Calculated properties

We ran RPBE//rev-vdW-DF2 on the reaction Ir(MeCp)(chd)* + O* → Ir(chd)* + cyclo[C(CH3)(O)CHCHCHCH]* on Ir(111) precovered with 7.4 O per nm² (1.61 nm² cell, chd: 1,3-cyclohexadiene) (remark: an adsorbed state may be short-lived; the path may rise further; only an estimate, as no saddle converged) and found that its activation energy Ea (reference: reactants adsorbed separately) is 1.92 eV.
When oxygen vacancy in amorphous In–Zn–O (In:Zn = 1:1) (EF at CBM, ½O2 as reference state, 162-atom structure no. 3) is calculated with HSE06 (relaxed in HSE06) (remark: a learned potential made the glass; not checked against measurements), the minimum formation energy among the sites for charge 0 is 2.23 eV.
We ran r2SCAN on r2SCAN+rVV10 geometries on an F atom (bonded to 3 Ti of the surface) of reacted MoF6 (split into F4MoO (with O from the slab, on O and Ti) and 2 × F (on Ti)) on pristine (110) facet of rutile-type TiO2 (adsorption density 0.87 nm⁻²) (remark: other products may be lower) and found that its Bader charge on F in the ground state is -0.77 e, its Bader charge of F with the core hole (hole charge included) is -0.04 e and its Bader electrons gained by the adsorbate upon core-hole creation (overestimates the charge transfer) is 0.16.
When the reaction Ni(iPr-dad)2* → Ni(iPr-dad)* + iPr-dad* on Al/Ni-terminated NiAl(110) precovered with 1.8 CH3CH(CH2)CH3 per nm² (1.64 nm² cell, iPr-dad: 1,4-diisopropyl-1,4-diazabutadiene) is calculated with RPBE//rev-vdW-DF2 (remark: DFT didn't follow the whole path; the clean surface's value is doubtful), the ΔETS relative to the clean surface (gas-phase reference for both) is 1.80 eV.
We ran ωB97M-V/SMD//B3LYP-D4 on the oxidation by aqueous ClO⁻ of the Si-Si back bond of Si(OH)-Si at a corner of an H-capped Si10 cluster ((111) model) (+3 explicit H2O, 1 M etchant, 1-step oxidation) (remark: this method missed its lab check) and found that its reactant complex (RC) electronic energy relative to infinitely separated reactants is -50.2 kJ mol⁻¹, its electronic energy of the transition state relative to the separated reactants (2 Si-O bonds form, Si-Si breaks and O-Cl breaks) is -38.7 kJ/mol and its electronic energy ΔE of the product complex referenced to the free reactants is -539.6 kJ mol⁻¹.
We ran HSE06 on the H-Ba pair (H_i–Ba_Hf) in m-hafnia (N↑ − N↓ equivalent to 1 μB at q = 0 and 0 μB at q = -1, higher-lying local minimum at q = -1) (remark: one charge is never the lowest (negative U); such values missed their lab check) and found that its PL band width W(0 K) for electron capture by the 0 state is 0.55 eV.
When an O atom (bonded to 1 Ga and 3 Zn; 2.66 Å from the defect) at an O vacancy holding two H (charge 0; as two H on metals; the missing O was bonded to 1 Ga and 3 Zn; nearest metals Ga at 1.6 Å, Zn at 2.1 Å, Zn at 2.2 Å, Zn at 3.0 Å and Zn at 3.5 Å) in amorphous Ga-Zn-O with Ga:Zn = 1:5 is calculated with HSE06 on r2SCAN geometries (remark: such values missed their lab check; a learned potential made the glass; includes a lasting rearrangement of the glass), the ¹⁷O quadrupole coupling constant (C_Q) is -2.62 MHz.
When random substitution of tantalum by niobium in tantalum (Im-3m) (concentration of 6.0 per 100 host sites) is calculated with r2SCAN on PBEsol geometries, the approx. Ta share of PDOS(EF) is 95 % and the approx. Nb share of PDOS(EF) is 5 %.
When a surface O atom (bonded to H and 2 Al; donating an H bond to O; 2.5 Å below the adsorbate-free surface's top heavy atom) beside intact adsorbed Hf(OEt)4 on amorphous Al2O3 with 7.2 OH per nm² (coverage 0.45 per nm²) is calculated with r2SCAN ΔSCF on r2SCAN+rVV10 geometries (remark: its lab check passed, but had no case like this; one small patch, and a learned potential made the glass; the surface is metastable, as it has a lower form; a bond of the surface opens), the O 1s BE (vs. E_vac of the adsorbate-free surface, one-point calibration to experiment) is 537.92 eV, the O 1s BE shift from the substrate signal is 1.89 eV, the initial-state part of BE(O 1s) − BE(substrate O 1s) is 1.37 eV and the final-state relaxation term in BE(O 1s) − BE(substrate O 1s) is 0.52 eV.
We ran HSE06 on carbon at an interstitial site near the interface of nitrided SiO2 with the polar basal faces of 4H-SiC (0.6 Å into the amorphous SiO2 from interface 2, the C face, (000-1), of 4H-SiC against nitrided SiO2, bonded to 1 C + 3 Si at charge +2, bonded to 1 C + 2 Si at charge -4) (remark: one site in one model; a metastable level; includes a wider rearrangement of the stack; its depth differs with its charge; this method missed its lab check) and found that its ε(+1/0) − E_VBM, 4H-SiC is 0.13 eV, its +1/0 transition level below the CBM of 4H-SiC is 3.01 eV, its Fermi level above the amorphous SiO2 VBM at which charge states +1 and 0 have equal formation energy is 2.40 eV and its depth of the (+1/0) defect level below the conduction band edge of amorphous SiO2 is 5.07 eV.
When a C atom (in C6H18N3Sn; bonded to 3 H and N; one of 6 alike) of reacted Sn(NMe2)4 (split into C6H18N3Sn (on Ge and Si) and C2H6N (on Si)) on buckled-dimer Si0.5Ge0.5(100)p(2×2) surface without adsorbates (adsorption density 0.82 nm⁻²) is calculated with r2SCAN ΔSCF on r2SCAN+rVV10 geometries (remark: its lab check passed, but had no case like this; one random arrangement of the alloy; other products may be lower), the C 1s BE (vs. E_vac of the adsorbate-free surface, one-point calibration to experiment) is 290.46 eV.
When the transition state of the gas-phase protolysis SiBr3I + HI → SiBr2I2 + HBr (singlet path) is calculated with ωB97X-D3(BJ), the forming H–Br bond length is 1.55 Å and the forming-bond H-Br Mayer BO is 0.65.
When cleavage through a sheet of Ta on Mo sites in the (001) plane of MoSi2 (I4/mmm) (C11b structure, 2.44 Ta per nm² or 1 per 4 primitive cells of the plane, neutral cell, cut between atomic planes 1.33 Å apart, with Si outermost on both sides) is calculated with RPBE on rescaled r2SCAN geometries (remark: not checked against measurements), the relaxed ΔW_sep per Ta atom (bulk-to-surface E_seg, negative if embrittling) is -0.28 eV, the change in relaxed work of separation ΔW_sep/W_sep,0 relative to the pure crystal is -2.5 % and the Griffith work of fracture after relaxation (both fracture surfaces together) is 4.24 J/m^2.
When an ordered monolayer of the phosphonic acid C6H7O3P (R-PO(OH)2 → RPO3* + H2, R = phenyl) on clean platinum (111) surface is calculated with optB88-vdW on rev-vdW-DF2 geometries (remark: not checked against measurements; a small difference, which magnifies errors), the grafting energy per additional molecule between grafting densities of 3.75 and 4.28 nm⁻² (negative = favourable) is -1.0 eV and the grafting energy per additional molecule between grafting densities of 4.28 and 5.00 nm⁻² (negative = favourable) is -0.6 eV.
We ran r2SCAN on an In atom (bonded to 6 O; 3.69 Å from the defect) at an O vacancy with one H 2.6 Å away (charge -1; as H on metal; the missing O was bonded to 1 In, 1 Ga and 1 Zn; the metals nearest to the vacant site are In at 1.5 Å, Ga at 1.6 Å, Ga at 2.6 Å, Ga at 3.5 Å and Ga at 3.6 Å) in amorphous InGaZnO4 (remark: not checked against measurements; a learned potential made the glass; the structure isn't a minimum in HSE06; metals trap two of the electrons, and in HSE06 such forms are almost never as stable as charge +1; without the cell's charged background, about 0.2 eV higher per unit of positive charge; with the core hole its sign may differ) and found that its initial-state In 1s core-level binding energy shift relative to the In average in the defect-free film is -0.14 eV and its initial-state indium 1s core-electron binding energy minus that of the same atom without the defect is -0.04 eV.
When a C atom (in C3H6O; bonded to 3 H and C; one of 2 alike) of reacted acetone (turned into C4H9O (with CH3 from the slab, on Si)) on amorphous SiO2 with 2.1 OSiMe3 and 2.1 OH per nm² (coverage 0.69 per nm²) is calculated with r2SCAN+rVV10 (remark: one small patch, and a learned potential made the glass; the surface is metastable, as it has a lower form; other products may be lower), the carbon–hydrogen bond length is 1.09 Å, the C-C bond distance is 1.53 Å and the perpendicular height above the outermost heavy atom of the adsorbate-free substrate is -0.2 Å.
We ran PBEsol on FeNi (P4/mmm) (L1_0 ordered structure) and found that its net Bader atomic charge of Fe, site with 4 Fe plus 8 Ni nearest neighbors is 0.24 e, its net Bader atomic charge of Ni, site with 4 Ni plus 8 Fe nearest neighbors is -0.24 e, its atomic magnetic moment of Fe is 2.52 μ_B and its atomic magnetic moment of Ni is 0.68 μ_B.
When interstitial Cr in Pd2Si (P-62m) is calculated with PBEsol on r2SCAN geometries (remark: not checked against measurements), the heat of solution of Cr from bulk chromium is 1.81 eV.
We ran r2SCAN on a Ga atom (bonded to 5 O; 3.88 Å from the defect) at an O vacancy (charge 0; the missing O was bonded to 1 In, 2 Ga and 1 Zn; nearest metals In at 1.6 Å, Ga at 2.0 Å, Zn at 2.1 Å, Ga at 2.2 Å and Zn at 3.6 Å) in amorphous mixed oxide of indium, gallium and zinc in the atomic proportions 1:3:2 (remark: not checked against measurements; a learned potential made the glass; with the core hole its sign may differ) and found that its initial-state Ga 1s core-level binding energy shift relative to the Ga average in the defect-free film is 0.20 eV and its initial-state gallium 1s core-electron binding energy minus that of the same atom without the defect is 0.19 eV.
We ran rev-vdW-DF2 on HCOOH* dissociation to COOH* and H* on the Ru(10-15) surface with 1.8 preadsorbed EtCp ligands per nm² (slab cell with a surface area of 1.69 nm²) (remark: this method missed its lab check on clean surfaces' barriers; the clean surface was searched harder than the layer; the saddle is mainly another motion than the bond's breaking; the clean surface's cell may differ in width; the clean surface's value is doubtful) and found that its ΔETS relative to the clean surface (gas-phase reference for both) is -0.05 eV.
When the Cu monomer on monolayer WS2 is calculated with HSE06//r2SCAN+rVV10 (remark: the same calculation in r2SCAN+rVV10 missed its lab check on barriers), the activation energy for adatom hopping along the easiest direction is 0.108 eV.
We ran HSE06 on C on N's site next to Ge on Al's site in wurtzite AlN (P63mc) (charge +1, spin 1/2, about Cs symmetry, nucleus: N with 4 Al at 1.86 to 1.91 Å, 3.15 Å from the atom with the most spin, mean of 2 alike) and found that its ¹⁴N Fermi contact hyperfine constant is 2.07 MHz, its axial part b of the ¹⁴N hyperfine interaction (A∥ = a_iso + 2b) is 1.57 MHz, its atomic spin population (Voronoi partitioning) is 0.026 electrons, its PAW-sphere s spin population of the atom is 0.001 electrons and its local p-channel spin population (PAW-sphere projection) is 0.019 electrons.
When the etch step (*Ge)Ge(OH)3 + H2O(g) → *GeH + Ge(OH)4(g) (H2O breaking the last Ge-Ge back bond; once the site has reacted with 2 H2O) on Ge(100)-(2×1), with one H on each dimer atom (1.28 nm² cell) is calculated with r2SCAN+rVV10 (remark: may include the relief of strain in an etched pit), the outward dipole difference per cell, μ_final − μ_initial, between the surfaces after and before the step, with any gaseous product desorbed is -0.03 e Å.
When the gas-phase dissociative ionization e⁻ + InMe2(SiCl3) → InMe2 + SiCl3⁺ + 2 e⁻ is calculated with CCSD(T)//ωB97X-D3(BJ) (remark: not checked against measurements), the thermochemical reaction threshold ΔE(0 K) is 10.68 eV.